Calculated properties

Task: estimate the DD-r2SCAN result for the vacancy–Cl complex (V_C–Cl_C) in 4H-SiC in No. 186 (lowest formation energy configuration for each q) (remark: not checked against measurements).
Answer: relaxation volume (charge +3, Fermi level at the valence band top) 9.1 Å³, relaxation volume (charge +3, Fermi level at the conduction band bottom) 10.5 Å³, slope of the formation energy with tensile biaxial strain in the (001) plane (charge +3, Fermi level at the valence band top) -156 meV/%, slope of the formation energy with tensile strain under uniaxial stress along [100] (charge +3, Fermi level at the valence band top, minimum over orientations) -92 meV/% and slope of the formation energy with tensile strain under uniaxial stress along [100] (charge +3, Fermi level at the valence band top, maximum over orientations) -48 meV/%